compound; space group; case; method; result
Ga1 Hf1 Ir2; I4/mmm; -; MS1; volume per atom 15 Å^3/atom
Al2 Ga2 N3 Sb1; Amm2; -; r2SCAN+rVV10; theoretical band gap 0.0 eV
Bi1 O1 S2 Sb1; P4/nmm; under biaxial strain of +3% in the (001) plane; HISS+SOC; theoretical band gap 0.7 eV
Mo1 Ni2 Pt1; I-4m2; -; EAM (force field); "stiffness matrix element C11 117.8 GPa; stiffness matrix element C12 191.1 GPa; stiffness matrix element C13 153.5 GPa; stiffness matrix element C33 235.5 GPa; stiffness matrix element C44 75.19 GPa"
Pd4InGaAl4; C2/m; -; DFT (PBEsol); "longitudinal acoustic velocity (polycrystalline average) 5.425 km/s; vt (polycrystal) 2.850 km/s; θD from elastic constants 372.4 K"
ordered Cd0.2Hg0.4Zn0.4S; I-4m2; -; HSE06 hybrid DFT; heat of formation -0.6 eV atom⁻¹
Co1 Fe7 N2; I4/mmm; -; PET-OMat-S (machine-learned potential); B0 142 GPa
Hf1 Ir1 Li1 Sn1; F-43m; -; r2SCAN meta-GGA; "a-axis length 6.417 Å; crystallographic density Dx 12.48 g/cm^3; mean nearest-neighbour distance 2.779 Å"